rhombohedral OsRuFe$_6$C$_8$ (space group #146)
functional: vdW-DF-cx
remark: doubtful: it includes the strain energy of another functional's geometry
energy of mixing from RuFe3C4 and OsFe3C4 in the R3 structure: -0.295 meV/atom

S-phase MgCuAl$_2$, (001) surface, t$_{film}$ = 7.0 Å
functional: DFT-r2SCAN
density of states within about 0.2 eV of the Fermi level: 0.371 states/eV per atom